Simulation summary

α-SnO [P4/nmm], C on O's site by hybrid DFT (HSE06) (remark: this charge state isn't settled) -> nearest-neighbour C–Sn distance, charge state 0 2.16 angstrom, Δr(C) from the lattice site, q = 0 0.03 angstrom, nearest-neighbour C–Sn distance, charge state -1 2.16 angstrom, Δr(C) from the lattice site, q = -1 0.02 angstrom, nearest-neighbour C–Sn distance, charge state -2 2.16 angstrom, Δr(C) from the lattice site, q = -2 0.02 angstrom
bare (0001) face of beta-Si3N4, Br atom (bonded to H, and to Si of the surface) of intact adsorbed HBr, at a coverage of 0.67/nm² by HSE06 ΔSCF on r2SCAN+rVV10 geometries (remark: not checked against measurements; the surface is metastable, as it has a lower form; at best metastable, as a reacted form is lower) -> Br 3d5/2 binding energy shift relative to Br bonded to H in gas-phase HBr 0.14 eV
twin boundary on (31-43) in hcp Re by DFT (PBEsol) (remark: not checked against measurements) -> separation work 5.96 J/m2
fluorine-terminated m-HfO2(001) with a bridging F density of 7.6 nm⁻², surface Hf atom (bonded to 4 O and 2 F, and to O of the adsorbate; 0.9 Å below the adsorbate-free surface's top heavy atom) beside intact adsorbed MoO2Cl2, at a coverage of 0.95/nm² by PBEsol ΔSCF on r2SCAN+rVV10 geometries (remark: its lab check passed, but had no case like this; one of several forms of this termination; the surface is metastable, as it has a lower form; partly dissociated, with a bond stretched by over 18%; less sure for a transition metal in a compound) -> Hf 4f7/2 binding energy shift relative to the substrate peak 0.09 eV
NbOCl → NbCl + O (gas phase) by CCSD(T)//ωB97X-D3(BJ) (remark: not checked against measurements; some of this molecule's thresholds have a large triples correction) -> 0 K bond dissociation energy 7.67 eV
alpha-Al2O3 [R-3c, #167], P on the O site (PO), uncharged, spin magnetic moment 1 μB by DFT (r2SCAN) -> on-site IFC of P (softest axis) 9.5 eV/Å², on-site force constant of P along the intermediate principal axis 28.5 eV/Å², on-site IFC of P (stiffest axis) 40.1 eV/Å²
wurtzite GaN with Ca on 25% of the cation sites and Hf on 25% of the cation sites, stress-free, one quasi-random Ga24Ca12Hf12N48 cell by r2SCAN+rVV10 (remark: not checked against measurements) -> thickness-mode electromechanical coupling coefficient kt² 17.0 %
bare RuAl(110), intact adsorbed ZrCp(NMe2)3, coverage 1.00 per nm² by r2SCAN on r2SCAN+rVV10 geometries -> work function of the adsorbate-covered surface 3.29 eV